First-principles data

Sr5Ge2Bi (I4/mcm)
functional: r2SCAN
avg. Bader vol. (Sr): 23.5 Å3
avg. Bader vol. (Ge): 43.2 Å3
avg. Bader vol. (Bi): 62.9 Å3

Cs3Np3ZrSe8 (#166)
functional: r2SCAN+rVV10
shortest Zr–Se distance: 2.74 Å
shortest Np–Se distance: 2.92 Å
shortest Cs–Se distance: 3.57 Å

ZrTi5Rh6 (Cmmm)
functional: r2SCAN
shortest Ti–Rh distance: 2.61 Å
shortest Zr–Rh distance: 2.82 Å

KCrF6 (R-3)
functional: r2SCAN+U shifted to the HSE06 gap
refractive index at 589 nm (E ⊥ c): 1.74
n (E ∥ c, λ = 589 nm): 1.75

Sr2Rh2Al3 (#12)
functional: r2SCAN
strontium electric field gradient (Vzz): -9.95 ×10²¹ V/m²
Sr-site field-gradient asymmetry parameter: 0.32
absolute value of the nuclear quadrupole coupling constant of strontium: 73.4 MHz
highest zero-field quadrupole resonance frequency of the Sr nuclei: 12.1 MHz
rhodium electric field gradient (Vzz): -10.8 ×10²¹ V/m²
Rh-site field-gradient asymmetry parameter: 0.29

NaCaMoF6 (P-31c)
functional: r2SCAN+U
avg. Bader charge (Na): 0.92 e
avg. Bader charge (Ca): 1.69 e
avg. Bader charge (Mo): 2.15 e
avg. Bader charge (F): -0.79 e

tI32-BaGe3
functional: r2SCAN
5p orbital population per Ba atom (occupied states): 5.9
centroid of the occupied Ba 5p PDOS (EF = 0): -13.81 eV
4s orbital population per Ge atom (occupied states): 1.6
centroid of the occupied Ge 4s PDOS (EF = 0): -7.90 eV
4p orbital population per Ge atom (occupied states): 2.9
centroid of the occupied Ge 4p PDOS (EF = 0): -2.91 eV

TiNiP (#62)
functional: r2SCAN
unscreened plasma energy of the conduction electrons: 2.28 eV
lowest bare plasma energy over all polarisations: 1.99 eV
fraction of incident sunlight absorbed by an opaque specimen: 47 %
VLT (10 nm film): 22 %
average imaginary part of the interband relative permittivity (800–2500 nm): 27

Cd6FeO8 (#139)
functional: r2SCAN+U
calculated band gap: 0.23 eV

Rb3NiO2 (#136)
functional: r2SCAN+rVV10
pressure coefficient of the band gap dE_g/dP: -22.1 meV/GPa
calculated derivative of the band gap with respect to ln V: 0.67 eV
calculated hydrostatic deformation potential of the lowest direct gap (dE/d ln V): 0.33 eV
volume scaling exponent of the magnetic moment: 0.20
modulus of hydrostatic compression: 30.5 GPa

FeNbTe5 (Cmcm)
functional: r2SCAN+rVV10
enthalpy of formation: -0.27 eV atom⁻¹

alpha-NbPt3
functional: r2SCAN
44 component of the elastic stiffness tensor in Voigt notation: 109 GPa
55 component of the elastic stiffness tensor in Voigt notation: 80.8 GPa
66 component of the elastic stiffness tensor in Voigt notation: 44.0 GPa